Calculated properties

ZrSn2Se6 (No. 148)
functional: optB88-vdW
remark: without LO-TO splitting
maximum zone-center phonon frequency (no LO-TO splitting): 224 cm^-1

indium(III) nitride
functional: PET-OMAD-S (machine-learned potential)
lowest q = 0 optical phonon frequency ν_opt (minus sign if imaginary): 78.97 cm^-1

TaHfCN (No. 51)
functional: r2SCAN meta-GGA
λ_e-ph: 0.594
electronic MFP λ_e (T = 300 K): 5.338 nm

strontium hexafluorotitanate (No. 166), -0.75% (0001) biaxial strain
functional: r2SCAN meta-GGA
strain energy: 0.702 meV per atom
mean in-plane normal stress in the tension-positive convention: -1.192 GPa

Hf2PbSrS5O (No. 44)
functional: DFT (PBEsol)
remark: doubtful: the cell and its end members may not have kept one structure
mixing energy relative to SrPbHf2O6 and SrPbHf2S6 in the Imm2 structure: 43.20 meV per atom

elpasolite CuKCs2F6, ε_biax = -2.4% in the (111) plane, all other strains zero
functional: HSE06 hybrid DFT
maximum local spin moment: 1.304 Bohr magnetons
strain energy: 5.818 meV per atom
mean in-plane normal stress in the tension-positive convention: -2.260 GPa

Rb2K2CsF5 (No. 12)
functional: PET-OMat-S (machine-learned potential)
mean atomic volume: 23.1 Å³ per atom

Cu2NiSc3 (No. 65), -1.5% (001) biaxial strain
functional: PET-OMat-S (machine-learned potential)
lowest q = 0 optical phonon frequency ν_opt (minus sign if imaginary): 49.56 cm^-1

CaMgGe2P4 (No. 82)
functional: HSE12s
calculated band gap: 1.61 eV

Ru (Pm-3n)
functional: HSE06 hybrid DFT
N(E) within ~0.2 eV of E_F: 0.707 states/eV per atom

MgSrCu2 (P63/mmc)
functional: r2SCAN meta-GGA
ab-plane electron-phonon resistivity at 300 K: 9.490 micro-ohm cm
c-axis electron-phonon resistivity at 300 K: 22.08 micro-ohm cm
λ_e-ph: 0.332
electronic MFP λ_e (T = 300 K): 11.41 nm

BiNi2In2Sb (No. 115)
functional: SOGGA
mean atomic volume: 20.3 Å³ per atom

Ga4N3As (No. 156), uniaxial [1-100] strain of +3%
functional: GFN1-xTB (tight binding)
strain energy: 4.319 meV per atom
uniaxial stress σ (positive in tension): 2.924 GPa

selenium (No. 152)
functional: rev-vdW-DF2
remark: doubtful
⟨d_NN⟩: 2.424 Å
lattice parameter a: 4.188 Å
c-axis lattice parameter: 5.112 Å
minimum distance from Se to any other atom: 2.424 Å
measured: a = 4.36, c = 4.95 Å (gray (hexagonal))

BaSrAl4 (Imm2)
functional: DFT (PBEsol)
remark: without LO-TO splitting
maximum zone-center phonon frequency (no LO-TO splitting): 291 cm^-1

silver gallium telluride (No. 166)
functional: DFT (PBEsol)
electrical resistivity at 300 K: 31.9 micro-ohm cm

SbNTe (No. 14)
functional: DFT-LDA
remark: without LO-TO splitting
maximum zone-center phonon frequency (no LO-TO splitting): 2330 cm^-1

AuCd-type PtMo
functional: DFT (PBEsol)
ΔH_f: -0.36 eV/atom

CdSc3N (Pm-3m), on the lattice of MgSc3N
functional: HSE06 hybrid DFT
calculated band gap: 0.00 eV

HfSiC2 (No. 26), ε_biax = -3.6% in the (001) plane, all other strains zero
functional: HSE06 hybrid DFT
⟨d_NN⟩: 1.891 Å
min. C–1NN distance: 1.806 Å
largest C–ligand distance in the first coordination shell: 2.058 Å

Li3Ag2AuAt6 (P31m)
functional: r²SCAN-L
remark: doubtful: it includes the strain energy of another functional's geometry
ΔH_f: -0.76 eV/atom

MoSi2C3 (No. 156)
functional: HSE06 hybrid DFT
elastic stiffness c33: 500.1 GPa
elastic stiffness c44: 111.0 GPa
VRH Poisson's ratio: 0.248
isotropic aggregate V_P: 9.493 km/s
speed of sound (shear waves, polycrystal): 5.498 km/s
Debye temperature from elastic constants: 815.4 K

Pb2Cu2ScCa (No. 164), +0.5% (0001) biaxial strain
functional: DFT-LDA
mean atomic volume: 20.7 Å³ per atom

Al3GaAs3Sb (No. 156)
functional: SevenNet-0+D3(BJ) (machine-learned potential)
ΔH_f: -0.30 eV/atom

Al2GaInN4 (No. 111)
functional: r2SCAN meta-GGA
ΔH_f: -0.98 eV/atom

Bi3SbS3Te3 (Pm), -0.8% uniaxial strain along [010]
functional: rVV10
strain energy: 0.370 meV per atom
uniaxial stress σ (positive in tension): -0.480 GPa

Sn5GeSi3C3 (No. 8), -1% (010) biaxial strain
functional: CHGNet 0.3.0 (machine-learned potential)
mean atomic volume: 20.3 Å³ per atom

NbLaSe4 (No. 15)
functional: DFT (PBEsol)
polycrystalline shear modulus in the Voigt-Reuss-Hill approximation: 21.52 GPa
modulus of elasticity (Hill average): 57.77 GPa
VRH Poisson's ratio: 0.342
isotropic aggregate V_P: 3.898 km/s
speed of sound (shear waves, polycrystal): 1.911 km/s
Debye temperature from elastic constants: 216.5 K

ZnSc2 (No. 63)
functional: HSE06 hybrid DFT
remark: without LO-TO splitting
maximum zone-center phonon frequency (no LO-TO splitting): 270 cm^-1

CdZnAg2Au4 (No. 139)
functional: HSE06 hybrid DFT
N(E) within ~0.4 eV of E_F: 0.228 states/eV per atom
highest Γ-point phonon frequency of the simulation cell: 153.8 cm^-1

Ga3InP2Sb2 (No. 38)
functional: HSE06 hybrid DFT
calculated min. direct gap: 0.341 eV
hole effective mass (harmonic mean over directions): 0.110 m₀
polycrystalline shear modulus in the Voigt-Reuss-Hill approximation: 37.94 GPa
modulus of elasticity (Hill average): 94.72 GPa
VRH Poisson's ratio: 0.248
empirically predicted hardness H_V: 5.729 GPa

Al6Cu3ScHf2 (No. 12)
functional: optPBE-vdW
mean atomic volume: 16.4 Å³ per atom